Relaxed structures from a DFT study of Si on C's site near the interface of SiO2 on 4H-SiC(1-100)

They can include metastable forms and reference structures, such as a clean host or a free molecule. Learned potentials proposed many of the starting structures, and made any amorphous part.

A periodic cell (C159H8O138Si225, charge -1, net moment 1 μB), relaxed in HSE06:
530
Lattice="12.3112 10.0772 0 -12.3112 10.0772 0 -0.1149 0.7693 25.09" pbc="T T T"
C -7.693 7.191 0.143
Si -4.701 15.153 0.072
Si -4.68 5.165 0.209
Si 4.517 5.294 0.213
C -4.539 7.071 0.197
C 4.531 7.197 0.228
H -9.272 10.038 0.181
H 3.027 10.029 0.211
Si 4.528 15.356 0.183
C 1.502 17.266 0.215
Si 1.474 5.301 0.338
C 1.464 7.189 0.27
Si 1.472 15.377 0.314
C -1.533 17.108 0.342
Si -1.564 5.15 0.387
C -1.574 7.04 0.396
Si -1.58 15.223 0.371
C -6.248 14.636 1.04
Si 3.024 2.793 1.14
Si -9.25 7.765 1.114
Si -6.142 7.77 1.052
Si 6.084 7.813 1.134
Si -6.23 12.766 1.149
Si 3.016 12.873 1.137
C -3.173 14.61 1.133
C 6.073 14.657 1.064
Si -0.016 2.656 1.177
C -3.159 4.548 1.16
C -0.012 4.542 1.199
C 3.022 4.679 1.211
Si -3.101 7.759 1.214
Si -0.043 7.764 1.212
Si 3.02 7.768 1.174
Si 9.244 7.818 1.153
C -9.266 9.632 1.202
C -0.084 9.641 1.223
C 3.027 9.639 1.238
C -6.145 9.65 1.174
C -3.121 9.652 1.205
C 6.125 9.705 1.241
C 9.216 9.722 1.235
Si -0.024 12.732 1.176
Si -3.13 12.778 1.244
Si 6.088 12.767 1.159
C -0.013 14.615 1.182
C 3.028 14.765 1.188
Si -0.023 17.84 1.161
C -0.075 19.723 1.207
Si -3.123 2.702 1.252
C 1.528 2.089 2.043
Si -10.812 10.274 2.047
Si -7.721 10.281 2.031
C -7.77 12.174 2.019
C 1.519 12.172 2.047
C 4.531 12.202 2.027
C -1.557 2.103 2.098
Si -4.651 10.271 2.103
Si -1.594 10.268 2.118
Si 1.488 10.28 2.068
Si 4.569 10.305 2.068
Si 7.659 10.278 2.119
Si 10.734 10.29 2.124
C -4.687 12.162 2.076
C -1.573 12.158 2.09
C 7.631 12.178 2.086
Si -6.205 5.221 2.882
Si -3.135 5.217 2.936
Si 6.103 5.236 2.862
C -6.165 7.119 2.855
C 6.088 7.128 2.933
Si -3.151 15.309 2.891
Si -0.037 15.286 2.947
C -3.112 17.203 2.927
C -0.03 17.186 2.931
C 3.05 17.223 2.911
Si -0.033 5.206 2.969
Si 3.036 5.258 2.969
C -3.11 7.112 2.964
C -0.036 7.106 2.97
C 3.027 7.143 2.96
Si 3.038 15.336 2.95
Si 1.508 2.71 3.825
C -4.674 4.601 3.815
C -1.589 4.6 3.836
C 4.58 4.604 3.812
Si -4.655 7.74 3.818
Si 7.647 7.739 3.801
Si -7.713 7.756 3.78
Si 4.573 7.758 3.831
C -10.813 9.64 3.827
C -7.72 9.643 3.812
C 1.486 9.643 3.847
C 4.572 9.651 3.843
Si -7.747 12.794 3.804
Si -4.668 12.796 3.828
Si -1.579 12.795 3.84
Si 1.503 12.793 3.825
Si 4.559 12.798 3.81
Si 7.646 12.79 3.839
C -4.677 14.683 3.798
C -1.597 14.681 3.811
C 1.504 14.683 3.845
C 4.578 14.689 3.813
Si -1.576 17.814 3.823
Si 1.505 17.829 3.815
Si -1.57 2.714 3.851
C 1.503 4.598 3.861
Si -1.573 7.737 3.853
Si 1.498 7.753 3.852
C -4.65 9.627 3.858
C -1.584 9.625 3.872
C 7.661 9.63 3.868
C 10.738 9.628 3.87
Si -0.033 0.187 4.729
C -0.032 2.085 4.722
Si -9.268 10.265 4.701
Si -6.193 10.271 4.711
Si -3.117 10.267 4.741
Si -0.043 10.271 4.736
Si 3.033 10.27 4.721
Si 6.114 10.268 4.719
Si 9.199 10.262 4.74
C -9.272 12.16 4.707
C -6.205 12.163 4.694
C -3.121 12.164 4.72
C -0.041 12.168 4.718
C 3.031 12.167 4.712
C 6.103 12.165 4.697
C 9.196 12.162 4.725
Si -4.66 5.231 5.592
Si -1.581 5.231 5.608
Si 1.498 5.231 5.629
Si 4.58 5.234 5.587
C -7.72 7.13 5.572
C -4.651 7.123 5.596
C -1.575 7.121 5.625
C 1.497 7.125 5.633
C 4.573 7.128 5.614
C 7.662 7.126 5.591
Si -4.661 15.313 5.577
Si -1.584 15.311 5.587
Si 1.498 15.31 5.615
Si 4.581 15.311 5.585
C -1.57 17.2 5.606
C 1.506 17.204 5.604
Si -0.041 2.71 6.489
Si 3.035 2.709 6.473
C -3.115 4.599 6.488
C -0.051 4.599 6.508
C 3.045 4.598 6.503
Si -3.113 7.749 6.495
Si -0.042 7.748 6.516
Si 3.043 7.746 6.507
Si 6.126 7.748 6.477
Si -6.186 7.751 6.472
C -9.27 9.635 6.481
C -6.187 9.637 6.483
C -3.107 9.637 6.511
C -0.042 9.636 6.51
C 3.032 9.636 6.499
C 6.123 9.636 6.492
C 9.209 9.636 6.511
Si -6.194 12.788 6.457
Si -3.111 12.791 6.489
Si -0.045 12.792 6.485
Si 3.032 12.789 6.475
Si 6.116 12.785 6.46
Si 9.202 12.786 6.494
C -6.197 14.675 6.465
C -3.115 14.678 6.478
C -0.052 14.68 6.495
C 3.045 14.68 6.497
C 6.112 14.673 6.468
Si -3.111 17.824 6.485
Si -0.039 17.823 6.497
Si 3.051 17.824 6.478
C -0.034 19.711 6.504
C -7.729 12.159 7.327
C 4.579 12.158 7.328
C -1.567 2.091 7.399
C 1.49 2.082 7.361
Si -10.81 10.265 7.376
Si -7.729 10.264 7.353
Si -4.648 10.27 7.371
Si -1.57 10.272 7.4
Si 1.495 10.268 7.384
Si 4.58 10.262 7.359
Si 7.666 10.265 7.372
Si 10.746 10.268 7.397
C -4.655 12.162 7.352
C -1.571 12.171 7.397
C 1.485 12.162 7.361
C 7.656 12.16 7.353
C -6.173 7.12 8.242
C 6.141 7.12 8.249
Si -6.194 15.306 8.23
Si 6.116 15.305 8.231
Si -3.108 5.231 8.263
Si -0.057 5.229 8.286
Si 3.047 5.226 8.286
C -3.107 7.125 8.271
C -0.046 7.121 8.299
C 3.05 7.119 8.29
Si -3.108 15.31 8.255
Si -0.057 15.307 8.275
Si 3.047 15.304 8.278
C -3.104 17.202 8.266
C -0.042 17.199 8.285
C 3.056 17.198 8.267
Si 1.481 2.699 9.126
C -4.662 4.597 9.093
Si -7.695 7.735 9.136
Si 4.618 7.733 9.146
Si 7.672 7.75 9.149
Si -4.643 7.751 9.147
C -7.72 9.618 9.119
C -4.636 9.636 9.143
C 4.591 9.617 9.125
C 7.678 9.635 9.146
Si -7.723 12.785 9.075
Si -4.653 12.788 9.116
Si 1.479 12.778 9.124
Si 4.587 12.783 9.075
Si 7.658 12.786 9.116
C -4.659 14.675 9.092
C 1.483 14.668 9.144
Si 1.508 17.822 9.148
Si -1.564 2.714 9.183
C -1.59 4.607 9.213
C 1.483 4.589 9.152
C 4.605 4.596 9.166
Si 1.505 7.745 9.162
Si -1.588 7.752 9.186
C -10.814 9.631 9.156
C -1.561 9.641 9.18
C 1.493 9.632 9.163
C 10.755 9.639 9.177
Si -1.566 12.794 9.182
C -1.59 14.685 9.207
C 4.603 14.673 9.163
Si -1.585 17.827 9.179
C -9.264 12.125 9.907
C 3.046 12.124 9.905
C 6.104 12.147 9.95
Si -9.255 10.229 10.004
Si 3.055 10.227 10.007
Si -6.187 10.266 9.987
Si -3.1 10.277 10.044
Si 6.126 10.264 9.988
Si 9.215 10.275 10.043
C -6.206 12.148 9.951
C -3.121 12.159 10.016
C 9.191 12.157 10.014
C -0.019 2.098 10.108
Si -0.028 10.273 10.088
C -0.021 12.177 10.106
Si -0.026 20.348 10.085
Si -4.665 5.235 10.835
Si -4.664 15.312 10.835
Si 1.478 5.236 10.916
C -7.647 7.114 10.922
C -4.634 7.135 10.93
C 1.513 7.127 10.938
C 4.666 7.114 10.932
C 7.681 7.134 10.934
Si 1.479 15.312 10.907
C 1.515 17.203 10.927
Si 4.647 5.221 10.974
Si -1.598 5.258 11.014
C -1.604 7.152 10.992
Si -1.597 15.334 11.01
Si 4.646 15.297 10.97
C -1.603 17.228 10.988
Si -9.279 12.777 11.601
Si 3.031 12.775 11.599
C 3.032 4.588 11.736
Si -6.245 12.753 11.701
Si 6.066 12.752 11.697
C 3.031 14.663 11.729
C -3.193 4.564 11.773
Si 3.109 7.696 11.772
Si -6.138 7.805 11.823
Si -0.035 7.764 11.808
Si 6.177 7.806 11.829
C -9.238 9.568 11.786
C 3.074 9.568 11.79
C -6.175 9.679 11.754
C -3.092 9.697 11.834
C 6.139 9.679 11.755
C 9.223 9.697 11.835
Si -3.105 12.762 11.785
Si 9.207 12.762 11.782
C -6.104 14.625 11.845
C -3.193 14.641 11.775
C 6.206 14.625 11.844
Si -0.033 17.837 11.804
Si 3.109 17.773 11.762
Si -0.016 2.753 11.92
C -0.05 4.649 11.925
Si -3.141 7.821 11.863
C -0.019 9.627 11.887
Si -0.016 12.827 11.918
C -0.046 14.723 11.915
Si -3.137 17.898 11.868
C -0.018 19.702 11.886
C 1.614 2.052 12.648
Si -7.721 10.28 12.639
Si 4.592 10.28 12.64
C 1.614 12.127 12.649
C -7.798 12.17 12.576
C -4.71 12.197 12.627
C 4.513 12.169 12.573
C 7.602 12.198 12.622
C -1.579 2.089 12.707
Si -10.739 10.223 12.686
Si 1.574 10.22 12.692
Si -4.665 10.33 12.665
Si 7.649 10.332 12.662
C -1.579 12.164 12.709
Si -1.55 10.291 12.789
Si 10.764 10.294 12.792
O -3.614 4.937 13.126
O -3.617 15.02 13.128
O 3.28 6.924 13.225
O 3.284 16.999 13.213
O -0.081 7.104 13.307
O -0.08 17.172 13.302
Si 2.987 5.334 13.438
Si 2.99 15.411 13.43
O -5.926 7.502 13.451
O 6.392 7.511 13.459
O -3.34 7.562 13.492
Si -5.156 14.523 13.503
Si 7.157 14.518 13.499
O -3.336 17.648 13.501
Si 0.08 5.511 13.607
Si 0.086 15.577 13.598
H -1.649 2.48 13.731
H -1.648 12.556 13.732
O 2.123 2.527 13.928
O 2.125 12.607 13.927
O -4.997 12.913 13.863
O 7.313 12.908 13.86
H -7.68 9.831 14.044
H 4.634 9.834 14.046
Si -8.548 12.856 14.109
Si 3.766 12.857 14.104
O 1.562 5.249 14.18
O -10.562 9.727 14.22
O -4.703 9.718 14.179
O 1.755 9.711 14.222
O 7.614 9.731 14.179
O 1.568 15.327 14.173
O 3.998 4.402 14.311
Si -4.651 8.091 14.321
Si 7.665 8.105 14.331
O 4.004 14.481 14.303
O -1.48 9.825 14.362
O 10.838 9.847 14.372
O -5.659 5.115 14.837
O -0.916 5.107 14.809
O -0.905 15.136 14.788
O -5.675 15.197 14.838
O -8.104 12.155 15.468
O 4.213 12.159 15.462
Si 1.793 8.994 15.669
O 2.818 17.813 15.722
Si 1.788 19.073 15.657
O 2.815 7.728 15.767
O -4.633 7.798 15.911
O 7.675 7.831 15.925
Si -1.104 9.394 15.883
O 0.262 18.599 15.942
Si -1.1 19.486 15.891
O 0.266 8.523 15.951
O -1.209 3.063 16.384
Si -0.932 4.658 16.359
O -7.195 6.406 16.43
O -1.266 13.151 16.445
Si -0.944 14.734 16.353
Si -6.182 15.229 16.366
Si 6.139 15.227 16.361
O 5.1 6.399 16.461
O -2.319 8.624 16.585
O -2.324 18.735 16.595
Si -8.286 7.521 16.795
Si 4.023 7.524 16.845
O -9.999 10.073 16.761
O 2.318 10.084 16.758
O -0.799 10.673 16.8
O 11.542 10.671 16.83
Si -8.081 12.902 16.903
Si 4.225 12.909 16.895
O -6.792 13.846 16.94
O 5.509 13.857 16.938
O -7.648 9.019 17.045
O 2.994 3.845 17.09
O 0.488 4.907 17.133
O -2.148 5.375 17.12
O 4.664 9.024 17.07
O 2.982 13.923 17.076
O 0.478 14.978 17.125
O -2.151 15.516 17.059
O -4.848 5.23 17.23
Si -3.766 8.299 17.223
Si 8.543 8.329 17.241
O -4.853 15.333 17.224
Si -0.564 2.032 17.448
Si -0.584 12.091 17.458
O 0.985 2.408 17.709
Si -8.675 10.128 17.705
Si 3.637 10.143 17.713
O 0.971 12.473 17.668
Si 1.576 3.913 17.837
Si 1.562 13.973 17.819
O -8.094 11.63 17.909
O 4.22 11.644 17.906
Si -3.488 5.477 18.015
O -4.483 9.576 17.962
O 7.842 9.6 18.007
Si -3.477 15.577 17.98
O 3.312 17.171 18.188
O -3.601 7.089 18.322
O 3.329 7.118 18.253
O -3.594 17.182 18.323
O -1.245 2.225 18.892
O -1.216 12.212 18.927
O -3.378 14.382 19.082
O -3.433 4.322 19.164
O -9.023 9.56 19.183
O 3.269 9.607 19.194
O 1.868 4.332 19.365
O 1.847 14.355 19.358
Si -8.817 7.983 19.53
Si 8.127 10.148 19.544
Si -4.224 10.155 19.485
Si 3.442 8.037 19.59
O -2.65 9.763 19.617
O 9.722 9.79 19.599
O -4.377 11.807 19.705
O 7.961 11.808 19.829
O -7.303 7.743 20.013
O -0.175 18.367 20.011
O 4.931 7.811 20.15
Si -3.734 13.268 20.24
O -0.512 8.201 20.333
Si 8.605 13.285 20.345
Si -0.96 2.194 20.489
O 2.192 7.649 20.514
O 7.158 9.245 20.531
O -5.196 9.288 20.5
Si -1.001 12.25 20.531
Si -1.328 19.426 20.518
O 2.369 17.599 20.56
Si -1.568 9.376 20.75
Si 1.264 4.374 20.864
O 11.703 10.75 20.915
Si 1.239 14.435 20.853
O 0.236 3.14 20.996
O 0.472 5.783 21.028
O 0.192 13.215 21.019
O 0.486 15.874 20.97
Si 0.815 17.466 20.967
O -2.34 2.766 21.099
Si 0.703 7.386 21.075
Si -6.119 8.044 21.061
Si 6.203 8.028 21.141
O -0.737 10.74 21.059
O -2.402 12.843 21.062
O 6.941 6.586 21.283
O -5.317 6.651 21.283
O -4.58 14.16 21.307
O 7.848 14.225 21.472
O -2.047 18.662 21.688
O -2.555 8.934 21.943
O 2.445 14.231 21.948
O 2.466 4.175 21.959
Si -4.48 15.576 22.124
Si -4.457 5.615 22.199
O -2.984 16.264 22.25
O -3.025 6.403 22.386
O -6.86 8.33 22.463
O 0.676 18.038 22.464
O 0.657 7.917 22.585
O 5.468 8.309 22.554
Si -2.713 17.786 22.811
Si -2.897 7.878 23.084
O -9.368 9.014 23.133
O 8.142 8.305 23.162
O 2.949 8.982 23.172
Si 2.747 4.534 23.515
Si 2.739 14.591 23.501
Si -7.826 8.924 23.596
O -4.933 15.232 23.646
Si 1.405 18.885 23.619
O -4.965 5.446 23.739
Si 1.42 8.803 23.683
Si 4.491 8.912 23.677
O -11.567 10.308 23.691
O 0.768 10.309 23.719
O -7.304 10.473 23.729
O 4.08 5.454 23.783
O 4.974 10.482 23.774
O 4.091 15.494 23.766
O 1.449 5.429 23.929
O -4.286 8.223 23.908
O -1.817 10.936 23.92
O 10.478 10.931 23.911
O -4.654 10.97 23.887
O 7.645 10.985 23.93
O 1.454 15.507 23.904
O -1.65 18.099 24.012
H -1.626 5.5 24.069
O -1.643 8.117 24.083
H -1.631 15.542 24.062
Si -0.343 1.039 24.583
O 2.858 3.281 24.582
Si -0.331 11.113 24.596
Si -6.131 11.188 24.572
Si 6.159 11.179 24.62
Si -3.236 11.281 24.631
Si 9.074 11.303 24.649
O 2.844 13.35 24.581
Si 7.562 8.062 24.731
O -0.11 2.658 24.788
O -0.1 12.729 24.792
O -6.369 12.785 24.767
O 5.947 12.798 24.777
O -3.221 12.895 24.84
O 9.098 12.928 24.834
